DFT results

tetragonal Al1 Mn4 Si1 V2 [P4/mmm] / r²SCAN / largest atomic moment: 3.30 μB / magnetisation: 0.97 T / size of the spin polarisation at Fermi level: 57 %
FeScO3 [P63cm] / r²SCAN / density: 4.48 g/cm³ / energy above competing phases: 21 meV/atom / cohesive energy: 6.19 eV/atom
K3Mo2Cl9 [P63/m] / r2SCAN+U+rVV10 / net magnetic moment: 0.0 μB/atom
tetragonal disodium tetrafluoroberyllate (Na2BeF4) [I4/mmm] / r2SCAN0 / calculated band gap: 10.7 eV
monoclinic molybdenum oxide dichloride (MoOCl2) [C2/m], double counting: following, kelvin: 600 / PBEsol+DMFT at 600 K, paramagnetic / paramagnet's gap by DMFT: 0.0 eV / mass enhancement by DMFT: 1.3 / electronic heat capacity coefficient γ by DMFT, per formula unit: 5.2 mJ/(mol K²) / paramagnet's largest lasting local moment along one axis by DMFT: 0.2 μB / largest instantaneous local moment along one axis by DMFT: 1.70 μB
orthorhombic Hg1 Se4 Ta2 [Imm2] / r2SCAN+rVV10 / formation energy: -0.7 eV/atom
triclinic Na1 O6 Rb1 V2 [P-1] / r²SCAN / formation energy: -2.5 eV/atom
orthorhombic ordered InAs0.25P0.75 [Amm2] / r2SCAN+rVV10 / volume: 26 Å³/atom